crystal; symmetry; case; method; remark; result
low quartz (SiO2); -; oxygen divacancy, charge +1, spin 1/2, about C1 symmetry, nucleus: O with 2 Si at 1.61 to 1.64 Å, 3.35 Å from the atom with the most spin; DD-PBE0 on HSE06 geometries; this charge is never the stable one; "¹⁷O A_iso -23.7 MHz; ¹⁷O anisotropic HFCC A_aniso (A∥ = A_iso + 2A_aniso) -4.35 MHz; ¹⁷O quadrupole coupling constant -5.20 MHz; Voronoi spin population of the atom 0.027 electrons"
alpha-Al2O3; R-3c; Cu on Al's site, charge -1, spin 1/2, about C1 symmetry, nucleus: O with 4 Al at 1.84 to 2.01 Å, 4.18 Å from the atom with the most spin; r2SCAN on HSE06 geometries; in a test radical the isotropic part was over 25% off the all-electron value; "¹⁷O A_iso -3.33 MHz; ¹⁷O anisotropic HFCC A_aniso (A∥ = A_iso + 2A_aniso) -1.01 MHz"
monoclinic HfO2; P21/c, no. 14; phosphorus atom occupying an oxygen lattice site, charge 0, spin 1/2, on the O site with 3 Hf at a mean 2.08 Å, about C1 symmetry, nucleus: O with 3 Hf at 2.06 to 2.15 Å, 3.12 Å from the atom with the most spin; PBEsol on HSE06 geometries; this charge is never the stable one; "¹⁷O A_iso -7.43 MHz; ¹⁷O anisotropic HFCC A_aniso (A∥ = A_iso + 2A_aniso) -3.19 MHz; ¹⁷O quadrupole coupling constant -0.64 MHz; Voronoi spin population of the atom 0.029 electrons"
InGaZnO4; P2/m, no. 10; gallium-site vacancy, Ga and Zn ordered in rows, charge -2, spin 1/2, about Cs symmetry, nucleus: O with 2 Ga at 1.91 Å and 1 Zn at 1.99 Å, 2.59 Å from the atom with the most spin, mean of 2 alike; PBEsol on HSE06 geometries; "this charge is never the stable one; a lower, rearranged state exists; the state is in doubt"; "¹⁷O A_iso -2.73 MHz; ¹⁷O anisotropic HFCC A_aniso (A∥ = A_iso + 2A_aniso) -8.13 MHz; ¹⁷O quadrupole coupling constant 4.46 MHz; Voronoi spin population of the atom 0.048 electrons"
monoclinic ZrO2; P21/c, no. 14; interstitial zirconium, charge -1, spin 1/2, about C1 symmetry, nucleus: O with 4 Zr at 2.10 to 2.30 Å, 2.21 Å from the atom with the most spin; DD-PBE0 on HSE06 geometries; -; "¹⁷O A_iso -11.4 MHz; ¹⁷O anisotropic HFCC A_aniso (A∥ = A_iso + 2A_aniso) -3.73 MHz; ¹⁷O quadrupole coupling constant -0.94 MHz; Voronoi spin population of the atom 0.051 electrons"
beta-Ga2O3; -; magnesium atom occupying a gallium lattice site, charge 0, spin 1/2, on the Ga site with 6 O at a mean 2.00 Å, about C1 symmetry, nucleus: O with 2 Ga at 1.81 to 1.82 Å and 1 Mg at 1.98 Å, 2.86 Å from the atom with the most spin; r2SCAN on HSE06 geometries; in a test radical the isotropic part was over 25% off the all-electron value; "¹⁷O A_iso -10.8 MHz; ¹⁷O anisotropic HFCC A_aniso (A∥ = A_iso + 2A_aniso) -11.4 MHz"
hexagonal La2O3; P-3m1; F on O's site, charge 0, spin 1/2, on the O site with 6 La at a mean 2.73 Å, about C3v symmetry, nucleus: O with 4 La at 2.32 to 2.38 Å, 2.37 Å from the atom with the most spin, mean of 3 alike; r2SCAN on HSE06 geometries; "this charge is never the stable one; the defect's images may have set the spin's place; in a test radical the isotropic part was over 25% off the all-electron value"; "¹⁷O A_iso -2.81 MHz; ¹⁷O anisotropic HFCC A_aniso (A∥ = A_iso + 2A_aniso) -3.15 MHz"